crystal & symmetry & case & functional & lattice constant a [Å] & lattice constant b [Å] & lattice constant c [Å] & mean distance from the doped site to its 4 nearest neighbours [Å] & change in volume per atom [%] \\
\hline
CrB$_{4}$ & Pnnm & S atom occupying a B lattice site (S$_\text{B}$) (4-fold site), doped with 6.25% sulfur & r2SCAN & 4.792 & 5.480 & 2.957 & 2.017 & 6.156 \\